compound; space group; case; functional; remark; result
SrLa4Pt4; I4/m, No. 87; -; SevenNet-l3i5 (machine-learned potential); without LO-TO splitting; highest Γ-point phonon frequency 110 cm-1
Ba2Nb5O9; P4/mmm; Au substituting for Nb (5-fold site), 1 in 10; r2SCAN; -; energy of substitution 4.33 eV
ZrNbRu2(110) slab; Fm-3m, No. 225; t_film = 4.5 Å; r2SCAN; -; calculated band-gap energy 0.00 eV
HfTi4Mo3Si8; Pmm2, No. 25; arsenic at the silicon position (As_{Si}) (site 2 of 4), sublattice concentration 1/16; PET-OMAD-S (machine-learned potential); -; energy of substitution 0.18 eV
ordered Sn0.5Ge0.5Te; Pm, No. 6; aluminum at the germanium position (Al_{Ge}) (site 2 of 2), sublattice concentration 1/8; PBEsol; -; energy of substitution -0.12 eV
Cu7P; Fm-3m, No. 225; neutral copper vacancy (V_{Cu}) (next to 10 Cu and 2 P), 32-atom supercell; r2SCAN; -; N(E) within ~0.4 eV of EF 0.272 states/eV per atom
Cu4Zn2SiGeS4Te4; Amm2; -; PBEsol; -; atomic volume 21.9 Å^3/atom
AuGeAs2; I-42d, No. 122; neutral arsenic vacancy (V_{As}), 32-atom supercell; r2SCAN+rVV10; -; N(E) within ~0.4 eV of EF 0.409 states/eV per atom